Computed values

a-Si3N4 with NH2 and NH (reconstructed) + 3.4 HCl nm⁻², recoil ejection of Cl from the surface, kick along the outward normal to the Cl atom, which has no covalent bonds to the surface and lies 1.36 Å below the highest atom, 1.16 nm² cell at 0 K, one trajectory after a recoil of 5.67 eV / r2SCAN molecular dynamics (remark: a learned potential made the glass) / F_restoring on Cl at t = 10.3 fs 0.57 eV/Å / F_restoring on Cl at t = 19.3 fs 0.71 eV/Å / F_restoring on Cl at t = 28.3 fs 0.75 eV/Å / F_restoring on Cl at t = 38.8 fs 0.72 eV/Å / F_restoring on Cl at t = 49.3 fs 0.66 eV/Å / F_restoring on Cl at t = 59.8 fs 0.59 eV/Å
clean Ge(100)-p(2×2) buckled-dimer surface after addition of 3.1 HCl per nm², recoil ejection of Cl from the surface, 4.051 eV primary knock-on atom Cl in the topmost position, 1 Cl–Ge bond to the slab, directed along the normal toward vacuum, 1.28 nm² cell, 0 K, one simulation / r2SCAN molecular dynamics / F_restoring on Cl at t = 13.11 fs 2.24 eV/Å / F_restoring on Cl at t = 26.3 fs 1.88 eV/Å / F_restoring on Cl at t = 41.7 fs 1.40 eV/Å / F_restoring on Cl at t = 61.5 fs 0.75 eV/Å / F_restoring on Cl at t = 87.9 fs 0.34 eV/Å
Cl/Al(100) at a coverage of 0.8 atoms/nm², recoil ejection of Cl from the surface, PKA: outermost Cl with 2 Cl–Al bonds to the surface, E_PKA = 3.972 eV, direction: outward normal, cell: 1.27 nm², temperature: 0 K, one trajectory / r2SCAN molecular dynamics (remark: the fragment may still share charge with the slab where its flight was stopped) / F_restoring on Cl at t = 12.98 fs 1.54 eV/Å / F_restoring on Cl at t = 23.96 fs 1.50 eV/Å / F_restoring on Cl at t = 39.03 fs 1.17 eV/Å / F_restoring on Cl at t = 53.56 fs 0.91 eV/Å / F_restoring on Cl at t = 73.72 fs 0.59 eV/Å / F_restoring on Cl at t = 96.52 fs 0.30 eV/Å